DFT results

compound; space group; functional; result
SrPbSe2; P4/mmm; PBEsol; mean electron mass 0.13 electron masses
RhSn2; Fm-3m; PBEsol; bulk modulus 114 GPa